Simulation summary

At the r2SCAN level, HfSc₂Se₄ (space group Cmmm) shows a density of 6.16 g/cm³, an energy above competing phases of 20 meV/atom, a cohesive energy of 5.27 eV/atom and a states at Fermi level of 0.47 per eV per atom.

According to r2SCAN, MnNiZn (space group Cmcm) has a density of 7.95 g/cm³, an energy above competing phases of 14 meV/atom, a cohesive energy of 3.34 eV/atom and a states at Fermi level of 0.32 per eV per atom.

At the r2SCAN level, Al₂MgN₄Si (space group Cmc2₁) shows a density of 3.22 g/cm³, an energy above competing phases of 49 meV/atom and a cohesive energy of 5.54 eV/atom.

According to r2SCAN, V3Ru5CuGe (space group R3m) has a density of 10.02 g/cm³, an energy above competing phases of -20 meV/atom, a cohesive energy of 5.67 eV/atom and a states at Fermi level of 0.11 per eV per atom.

According to r2SCAN, GeNb₄Ni (space group I422) has a density of 8.54 g/cm³, an energy above competing phases of -3 meV/atom, a cohesive energy of 6.05 eV/atom and a states at Fermi level of 0.81 per eV per atom.

At the r2SCAN+rVV10 level, CdMgSe₄ (space group P2₁/c) shows a density of 5.38 g/cm³, an energy above competing phases of 9 meV/atom and a cohesive energy of 3.06 eV/atom.

At the r2SCAN level, Al₃Fe₂Zn (space group Amm2) (no spin) shows a density of 5.73 g/cm³, a cohesive energy of 3.67 eV/atom and a states at Fermi level of 0.441 per eV per atom.

According to r2SCAN, CeCo4B4-type B₄Rh₄Y has a density of 8.64 g/cm³, an energy above competing phases of 19 meV/atom, a cohesive energy of 6.27 eV/atom and a states at Fermi level of 0.47 per eV per atom.

At the r2SCAN+rVV10 level, Cl₄In₃Na (space group R3m) shows a density of 3.86 g/cm³, an energy above competing phases of 74 meV/atom and a cohesive energy of 3.01 eV/atom.

According to r2SCAN, DyLuZn2Ga2 (space group P3m1) has a density of 8.75 g/cm³, an energy above competing phases of -1 meV/atom and a states at Fermi level of 0.12 per eV per atom.

At the r2SCAN level, AsCdMgP₃Si₂ (space group P1) shows a density of 3.47 g/cm³ and a cohesive energy of 3.53 eV/atom.

According to r2SCAN, LiPd2Al4 (space group Fd-3m) has a density of 5.05 g/cm³, an energy above competing phases of 1 meV/atom and a states at Fermi level of 0.28 per eV per atom.

At the r2SCAN level, BCoRu₂ (space group Pnma) shows a density of 10.25 g/cm³, an energy above competing phases of 124 meV/atom, a cohesive energy of 5.93 eV/atom and a states at Fermi level of 0.68 per eV per atom.

At the r2SCAN+rVV10 level, AlS₃Si (space group P-31m) shows a density of 2.56 g/cm³, an energy above competing phases of 47 meV/atom and a cohesive energy of 4.48 eV/atom.

At the r2SCAN level, Ge₃O₈Sn (space group Cmmm) shows a density of 6.44 g/cm³, an energy above competing phases of 38 meV/atom and a cohesive energy of 4.93 eV/atom.

According to r2SCAN+D4, AsBiO₃ (space group P2₁/c) has a density of 7.34 g/cm³ and an energy above competing phases of 7 meV/atom.

According to r2SCAN, Al₂PbTe₄ (space group Pccn) has a density of 5.34 g/cm³, an energy above competing phases of 13 meV/atom and a cohesive energy of 3.26 eV/atom.

At the r2SCAN+U level, Cu₂NbO₁₁Ta₃ (space group C2/c) shows a density of 7.45 g/cm³ and an energy above competing phases of 27 meV/atom.

At the r2SCAN level, NiCo3O7 (space group P-1) shows a density of 6.06 g/cm³, an energy above competing phases of 27 meV/atom, a cohesive energy of 4.65 eV/atom and a states at Fermi level of 0.28 per eV per atom.

According to r2SCAN, C₆CaN₁₂Na₈Sr (space group Pm-3m) has a density of 2.35 g/cm³ and a cohesive energy of 4.83 eV/atom.

At the PBEsol level, Ga₃Li (space group P4₂/mnm) shows a density of 5.23 g/cm³, an energy above competing phases of 213 meV/atom and a states at Fermi level of 0.38 per eV per atom.

According to r2SCAN+rVV10, InTe3 (space group Cmcm) has a density of 6.73 g/cm³, an energy above competing phases of 79 meV/atom, a cohesive energy of 2.73 eV/atom and a states at Fermi level of 0.35 per eV per atom.

According to r2SCAN+U, vanadium sesquioxide (space group Ibca) has a density of 4.78 g/cm³ and an energy above competing phases of -46 meV/atom. In the lab, V2O3 (R-3c) shows a density of 4.87 g/cm³ (293 K).

According to r2SCAN, B₁₀Sc₂Ti₃ (space group P6/mmm) has a density of 4.16 g/cm³, an energy above competing phases of 8 meV/atom, a cohesive energy of 6.63 eV/atom and a states at Fermi level of 0.21 per eV per atom.